{"compound": "rhombohedral tristrontium dibismuthide (Sr₃Bi₂)", "space_group": "#167", "method": "PBEsol", "electron effective mass [mₑ]": 0.10}
{"compound": "C4H12Si", "space_group": "Pnma", "system": "at 4 GPa", "method": "r2SCAN+D4", "electron effective mass [mₑ]": 0.59}
{"compound": "rhombohedral Ti₂Si₅C₇", "space_group": "#160", "method": "PBEsol", "electron effective mass [mₑ]": 0.52}
{"compound": "orthorhombic hafnium germanate (HfGeO₄)", "space_group": "#59", "system": "lattice fixed to that of HfTiO₄", "method": "r²SCAN", "electron effective mass [mₑ]": 0.28}
{"compound": "PbHfSiO5", "space_group": "C2/c", "system": "+1.5% biaxial strain in the (100) plane, other dimensions held", "method": "r²SCAN", "remark": "doubtful", "electron effective mass [mₑ]": 1.40}
{"compound": "orthorhombic chlorine(V) fluoride (ClF₅)", "space_group": "#36", "method": "LDA", "electron effective mass [mₑ]": 5.94}
{"compound": "HfTeSe4", "space_group": "C2/m", "method": "HSE06+D3(BJ)", "remark": "doubtful", "electron effective mass [mₑ]": 0.14}
{"compound": "tetragonal xenon(II) fluoride (XeF₂)", "space_group": "#139", "system": "uniaxial strain ∥ [001]: -1.5%", "method": "rVV10", "electron effective mass [mₑ]": 1.05}
{"compound": "SrCaO2", "space_group": "R-3m", "system": "+2% biaxial strain in the (0001) plane", "method": "HSE06", "electron effective mass [mₑ]": 0.53}
{"compound": "triclinic C₁₈H₁₆N₄O₂", "space_group": "#2", "system": "under 4 GPa pressure", "method": "rVV10", "remark": "doubtful", "electron effective mass [mₑ]": 4.68}
{"compound": "LiNbRhTl", "space_group": "F-43m", "method": "HSE06", "electron effective mass [mₑ]": 2.86}
{"compound": "ScBiO3", "space_group": "Cc", "system": "+1.5% uniaxial strain along [001], other dimensions held", "method": "PBEsol", "electron effective mass [mₑ]": 0.53}
{"compound": "monoclinic Cs₂LaYO₄", "space_group": "#10", "method": "SCAN+rVV10", "electron effective mass [mₑ]": 0.50}
{"compound": "RbGaTe2", "space_group": "Ama2", "method": "HSEsol", "electron effective mass [mₑ]": 0.70}
{"compound": "orthorhombic Fr₃CsBrCl₃", "space_group": "#38", "method": "mBEEF", "electron effective mass [mₑ]": 0.40}
{"compound": "Ca2PbO4", "space_group": "I4/mmm", "system": "on the lattice of Ca2ZrO4", "method": "r²SCAN", "electron effective mass [mₑ]": 0.42}